Calculated properties

We ran CCSD(T)//ωB97X-D3(BJ) on the gas-phase dissociative ionization e⁻ + ZnEt(NMe2) → ZnEt + NMe2⁺ + 2 e⁻ (remark: not checked against measurements; a ground state's spin is unsure; the ion is taken intact, though it has a lower isomer) and found that its thermodynamic threshold energy at 0 K is 12.07 eV.
When the gas-phase dissociative ionization e⁻ + InH2(iPr) → InH(iPr)⁺ + H + 2 e⁻ is calculated with PBE0-D3(BJ)//ωB97X-D3(BJ) (remark: not checked against measurements), the thermodynamic threshold energy at 0 K is 8.87 eV.
We ran B2GP-PLYP-D3(BJ)//ωB97X-D3(BJ) on the gas-phase dissociative ionization e⁻ + PO(OH) → PO⁺ + OH + 2 e⁻ (remark: not checked against measurements) and found that its thermodynamic threshold energy at 0 K is 13.04 eV.
When the gas-phase DEA reaction Ge(O)H + e⁻ → GeO⁻ + H is calculated with CCSD(T)//ωB97X-D3(BJ) (remark: not checked against measurements), the thermodynamic threshold energy at 0 K is 0.38 eV.